compound	symmetry	system	functional	remark	result
W-for-Al substitution at the CSL interface of Al3Sc(111) and N-terminated TiN(111)	-	1 solute per 0.87 nm², 1:4 surface unit cell match, twist angle 0°, TiN strain -3.4% and -3.4%	RPBE	not checked against measurements; an idealized interface, with no sites tried inside the TiN; a lower, rearranged form isn't counted	E_seg at the most stable segregation site, relative to a substitutional site in bulk Al3Sc (negative if bound) -0.09 eV
homogeneous gas-phase protolytic reaction between NbBr5 and H2O2 producing Nb(OOH)Br4 and HBr	-	-	PW6B95-D3(BJ)//ωB97X-D3(BJ)	the same calculation in ωB97M-V missed its lab check on transition metals' reaction enthalpies	ΔH_rxn at 298 K -20.0 kJ/mol
OH adsorbed on Rh(111) precovered with 1.9 (Cp) per nm²	-	1.57 nm² cell	RPBE//rev-vdW-DF2	the same calculation in rev-vdW-DF2 missed its lab check on clean surfaces	reaction energy of formation from gaseous H2O and gaseous H2 0.51 eV
gaseous Ta(OEt)2	-	name: diethoxotantalum	G0W0@ωB97X-D3(BJ)//ωB97X-D3(BJ)	not checked against measurements; a ground state's spin is unsure	BE of occupied level 1 (levels counted from the highest, degeneracies grouped) 6.5 eV; BE of occupied level 2 (levels counted from the highest, degeneracies grouped) 7.0 eV; BE of occupied level 3 (levels counted from the highest, degeneracies grouped) 7.2 eV; BE of occupied level 4 (levels counted from the highest, degeneracies grouped) 10.7 eV; BE of occupied level 5 (levels counted from the highest, degeneracies grouped) 11.4 eV; BE of occupied level 6 (levels counted from the highest, degeneracies grouped) 11.5 eV
polar orthorhombic (Pca21) Hf0.5Zr0.5O2 with Er on 6.25% of the cation sites and compensating vacancies on 1.56% of the O sites	-	(001) film at -2% biaxial strain, one quasi-random Hf15Zr15Er2O63 cell, lowest unconstrained path found for polarization reversal in 32 formula units	PBEsol	not checked against measurements; the path passes a structure below both polar states	ferroelectric switching barrier 27.3 meV per formula unit
hydrogen-terminated Ge(001)-2×1 surface	-	reaction GeCl4(g) + H* → GeCl3* + HCl(g) (exchange with a surface group; the two bonds swap partners) at a surface Ge atom, in-plane supercell area 2.56 nm²	ωB97M-V//r2SCAN+rVV10	not checked against measurements	overall reaction energy, from separated reactants to separated products -0.53 eV
single Fe adatom on Ru(0001), with a quarter layer of O in hcp hollows (2×2)	-	allowing chemical reaction with the surface	r2SCAN+rVV10	this method missed its lab check; it reacts with the surface, and a lower structure may well be missing; the slab's magnetism may be an artefact	adsorption energy relative to the isolated gas-phase atom (positive = exothermic) 3.69 eV
a 6-layer stack of WSe2 in AbA BcB CaC AbA CaC AbA stacking	-	sites lettered from the bottom, anions in capitals	rev-vdW-DF2 with spin-orbit coupling	not checked against measurements	layer 5 character of the conduction-band minimum (bottom layer = 1) 6 %; layer 6 character of the conduction-band minimum (bottom layer = 1) 2 %
tetragonal SrTiO3	I4/mcm	F on O's site next to Mg on Ti's site, charge 0, spin 1/2, on the O site with 4 Sr and 2 Ti at a mean 2.49 Å, about C1 symmetry, nucleus: O with 1 Ti at 1.84 Å, 1 Mg at 2.01 Å and 4 Sr at 2.72 to 2.85 Å, 2.78 Å from the atom with the most spin	DD-PBE0 on HSE06 geometries	this charge is never the stable one; some of the distortion may be the host's own	isotropic hyperfine parameter a for ¹⁷O -8.49 MHz; uniaxial hyperfine constant b of the oxygen-17 nucleus (A∥ = a + 2b) -9.65 MHz; ¹⁷O quadrupole coupling constant -1.18 MHz; atomic spin population (Voronoi partitioning) 0.056 electrons
ordered In0.25Al0.75As	P-43m	K_Al defect, ordered phase of the alloy	r2SCAN	-	nearest-neighbor K-As distance (charge state -1) 2.85 Å; potassium displacement from the lattice site in the -1 charge state 0.60 Å; nearest-neighbor K-As distance (charge state -2) 2.96 Å; potassium displacement from the lattice site in the -2 charge state 0.80 Å
gaseous VCl3(NHtBu)	-	name: (tert-butylamido)trichlorovanadium	G0W0@ωB97X-D3(BJ)//ωB97X-D3(BJ)	not checked against measurements	BE of occupied level 7 (levels counted from the highest, degeneracies grouped) 12.3 eV; BE of occupied level 8 (levels counted from the highest, degeneracies grouped) 12.4 eV; BE of occupied level 9 (levels counted from the highest, degeneracies grouped) 12.5 eV; BE of occupied level 10 (levels counted from the highest, degeneracies grouped) 12.5 eV; BE of occupied level 11 (levels counted from the highest, degeneracies grouped) 12.8 eV; BE of occupied level 12 (levels counted from the highest, degeneracies grouped) 12.9 eV
bare WC(0001), ending in W	-	ordered monolayer of the carboxylic acid C11H5F17O2 (R-COOH → RCOO* + ½ H2, R = 1H,1H,2H,2H-perfluorodecyl), areal density 2.28 nm⁻², 1-molecule supercell	rev-vdW-DF2	not checked against measurements	bare-substrate work function 5.13 eV